Calculations on fluorite-type cobalt disilicide with r²SCAN yield a ρ_calc of 5.09 g/cm³, an E_hull (compound itself excluded from the hull) of -82 meV/atom, a cohesive energy (E_coh) of 5.09 eV per atom and a DOS at the Fermi level of 0.32 per eV per atom. Measurements on CoSi2 (Fm-3m) find a density of 4.95 g/cm³ (cubic) and a cohesive energy of 341.1 kcal/mol (latent heat of sublimation).
Calculations on hexagonal LiCuGe in P-6m2, hexagonal with r²SCAN yield a ρ_calc of 5.58 g/cm³, an E_hull (compound itself excluded from the hull) of 49 meV/atom, a cohesive energy (E_coh) of 3.31 eV per atom and a DOS at the Fermi level of 0.26 per eV per atom.
Calculations on NiAsO3 in P-31m with r²SCAN+U yield a ρ_calc of 4.80 g/cm³ and an E_hull (compound itself excluded from the hull) of 89 meV/atom.
Calculations on rhombohedral sodium niobate (NaNbO3) in R3c, rhombohedral with r²SCAN yield a ρ_calc of 4.55 g/cm³, an E_hull (compound itself excluded from the hull) of -51 meV/atom and a cohesive energy (E_coh) of 5.95 eV per atom. As measured, NaNbO3 (perovskite type) has a density of 4.556 g/cm³ (X-ray cell volume).
With r²SCAN, we obtain for trigonal thallium(I) sulfide (Tl2S) in P-3m1, trigonal a ρ_calc of 7.64 g/cm³, a cohesive energy (E_coh) of 2.80 eV per atom and a DOS at the Fermi level of 0.016 per eV per atom. When Tl2S (R-3) is measured, the cohesive energy is 2.52 eV per atom (heats of formation). When Tl2S (carlinite, R-3) is measured, the density is 8.39 g/cm³ (single crystal).
With r²SCAN, we obtain for hexagonal LaPdPt3B in P6/mmm, hexagonal a ρ_calc of 13.94 g/cm³, a cohesive energy (E_coh) of 6.08 eV per atom and a DOS at the Fermi level of 0.319 per eV per atom.
With r²SCAN, we obtain for monoclinic Ta4Nb2C5 in C2/m, monoclinic a ρ_calc of 12.15 g/cm³, an E_hull (compound itself excluded from the hull) of 5 meV/atom, a cohesive energy (E_coh) of 8.23 eV per atom and a DOS at the Fermi level of 0.33 per eV per atom.
Calculations on pyrite-type SiN2 with r²SCAN+rVV10 yield a ρ_calc of 4.27 g/cm³, an E_hull (compound itself excluded from the hull) of 326 meV/atom and a cohesive energy (E_coh) of 5.53 eV per atom.
With r²SCAN, we obtain for Zr4Cr4Si7 in I4/mmm (no spin) a ρ_calc of 5.74 g/cm³, a cohesive energy (E_coh) of 5.19 eV per atom and a DOS at the Fermi level of 0.805 per eV per atom.
Calculations on NdZnAsO in P4/nmm with r²SCAN+rVV10 yield a ρ_calc of 6.87 g/cm³ and an E_hull (compound itself excluded from the hull) of -100 meV/atom.
With r²SCAN, we obtain for orthorhombic Rh4InAs3 in Imm2, orthorhombic a ρ_calc of 9.50 g/cm³, an E_hull (compound itself excluded from the hull) of -3 meV/atom, a cohesive energy (E_coh) of 4.64 eV per atom and a DOS at the Fermi level of 0.24 per eV per atom.
With r²SCANh, we obtain for orthorhombic Ba2AgO3 in Immm, orthorhombic a ρ_calc of 6.59 g/cm³ and an E_hull (compound itself excluded from the hull) of -44 meV/atom.